Within PET-OMAD-S (machine-learned potential), the (100) surface of β-NaFeO2-type ZnGeN$_2$ (8.2 Å thin film) is found to have an E$_{surf}$ of 1.67 J m⁻².